Simulation summary

Crystal, Theory, Remark, "E_ads at the step foot (vs. free atom, negative = bound) [eV]"
isolated V adatom at a close-packed step of the V(110) surface, r²SCAN+rVV10, this method missed its lab check on metal adatoms; functionals disagree on its spin, -4.740